Computed values

When Rb4CdP2 (R-3m) is calculated with r2SCAN, the enthalpy of formation is -0.44 eV/atom.
We ran MACE-MPA-0 (machine-learned potential) on Pt5YMg4 (P4/mmm) and found that its enthalpy of formation is -0.90 eV/atom.
We ran r2SCAN on a neutral Rh vacancy (site 4 of 4) in Ti2Rh9Cu (P4/mmm) (48-atom cell, from the pure elements) and found that its formation energy is 1.98 eV.
When a Mo5W4Zr(101) slab (P4/mmm) (12.4 Å thick film) is calculated with HSE06 (remark: doubtful: it includes the strain energy of another functional's geometry), the surface energy per unit area is 3.58 J m-2.
When an IrKS2(11-20) slab (R3m) (9.2 Å thick film) is calculated with HSE06, the conduction band minimum below the vacuum level is 2.69 eV.
We ran LDA on a (010) film of TaPd6Cu5 (about 12 Å thick ({110} on the underlying tetragonal axes), with Ni for the outermost Cu) (remark: doubtful) and found that its work function is 5.10 eV.
When Mn substituting for Cr (3-fold site) in Cr23C6 (Fm-3m) (1 in 23) is calculated with r2SCAN, the cell parameter a is 10.47 Å, the avg. dopant–NN distance (3 neighbors) is 2.054 Å and the change in average atomic volume is -0.358 %.
We ran HSE06 on neutral nitrogen on the sulfur site in NiC2N2S2 (C2/m) (42-atom cell, chemical potentials of the pure elements) (remark: doubtful: it includes the strain energy of another functional's geometry) and found that its formation energy is 2.00 eV.
When neutral hydrogen at an interstitial site in WTi2Ge2 (P4/mbm) (30-atom cell, chemical potentials of the pure elements) is calculated with HSE06 (remark: doubtful: it includes the strain energy of another functional's geometry), the formation energy is -0.33 eV.
We ran r²SCAN+D3(BJ) on a nanosheet of Ga2TeS (C2/m) (1 monolayer) and found that its cleaving energy is 0.23 J m-2.
When ZnCd2S3 (Cc) is calculated with HSE06, the mean separation ⟨d⟩ between zinc and its 4 closest neighbors is 2.363 Å.
When Zr2AgAuZn4 (Amm2) is calculated with r2SCAN, the calculated band gap is 0.00 eV.
We ran PBEsol on Mo2Ti3HfC4N2 (C2) and found that its DOS within ~0.4 eV of EF is 0.373 states/eV per atom and its max. Γ phonon freq. (computed cell) is 709.3 cm-1.
We ran HSE06 on a slab model of the (100) surface of Al3ZnBa (thickness of about 13 Å, with substitution of the outermost Zn by Ga) and found that its calculated band gap is 0.00 eV.
When an IrBa2O4(001) slab (I4/mmm) (19.8 Å thick film) is calculated with LDA, the work function is 2.43 eV.
We ran HSE06 on a silicon atom occupying a phosphorus lattice site in Sn3PO4F3 (R3) (1 out of 4) and found that its ΔE_sub is 1.40 eV.
We ran PBEsol on Cd substituting for In in La2Pd4InAl (P-3m1) (1 in 4) and found that its DOS within ~0.4 eV of EF is 0.523 states/eV per atom.
When Li2AgVS3Se (Cm) is calculated with HSE06 (remark: doubtful), the electron effective mass is 2.10 m0.
We ran r2SCAN on Sr substituting for La (next to 8 La, 2 Ru and 2 Sn) in La4RuSn (C2/c) (1 in 16) (remark: doubtful: the cells may differ in a second way, such as a distortion that only some of them made, so their differences needn't come from the stated change) and found that its DOS within ~0.4 eV of EF is 0.865 states/eV per atom.
When CaY2Se4 (P2/m) is calculated with SOGGA11-X, the calculated largest gap near EF is 3.766 eV and the calculated occupied-unoccupied gap is 3.766 eV.
When a slab model of the (0001) surface of AlFe2 (t_film ≈ 10 Å, surface ∥ parent {111}_cubic, outermost Fe → Mn) is calculated with PBEsol+DMFT, the maximum PM-phase persistent d-shell moment is 3.617 μB and the max. d-shell μ_inst is 3.726 μB.
When a neutral oxygen vacancy (site 4 of 5) in FeZnPO5 (P-1) (cell size N_atoms = 32) is calculated with r2SCAN, the largest host-atom relaxation distance is 0.737 Å.
When neutral selenium on the nickel site in Ni3RhSe8 (P-3m1) (36-atom cell, chemical potentials of the pure elements) is calculated with rVV10, the formation energy is 1.47 eV.
When neutral barium on the copper site in Cu3Ba3Si2 (R-3m) (cell size N_atoms = 32) is calculated with r2SCAN, the average displacement of first-nearest-neighbor atoms away from the defect site is 0.593 Å and the largest host-atom relaxation distance is 0.608 Å.
We ran r2SCAN on a neutral bismuth vacancy in BiNiAu (F-43m) (cell size N_atoms = 24) and found that its average displacement of first-nearest-neighbor atoms away from the defect site is 0.013 Å and its largest host-atom relaxation distance is 0.102 Å.
When an arsenic atom occupying a germanium lattice site (next to 4 Ni, 4 Pd and 1 Ti) in Ni2PdTiGe2 (P4mm) (1 out of 8) is calculated with optB88-vdW (remark: doubtful: it includes the strain energy of another functional's geometry), the ΔE_sub is -0.18 eV.
We ran r²SCAN-L on a manganese atom occupying an indium lattice site in InPd3 (Pm-3m) (1 out of 8) and found that its DOS within ~0.4 eV of EF is 0.739 states/eV per atom, its spin polarisation near the Fermi level is 2.90 %, its net magnetic moment of the simulation cell (spin only) is 4.023 μB and its maximum local spin moment is 3.956 μB.
When neutral strontium on the magnesium site in Rh2Mg2Sr (P4/mbm) (cell size N_atoms = 30) is calculated with PBEsol, the DOS within ~0.4 eV of EF is 0.441 states/eV per atom.
When Cs2UI6 (Fm-3m) is calculated with HSE06, the maximum local spin moment is 2.066 μB.
We ran r2SCAN on neutral hafnium on the tantalum site in Ta2Hf5C7 (P-1) (cell size N_atoms = 28) and found that its average displacement of first-nearest-neighbor atoms away from the defect site is 0.038 Å and its largest host-atom relaxation distance is 0.048 Å.
We ran LDA on a niobium atom occupying a copper lattice site in Cu3AsS4 (P-43m) (1 out of 12) (remark: doubtful: it includes the strain energy of another functional's geometry) and found that its ΔE_sub is -0.92 eV.
We ran r2SCAN on a slab model of the (100) surface of ZnEuSbF (around 8 Å in thickness) and found that its magnetization M is 1.75 μB/atom.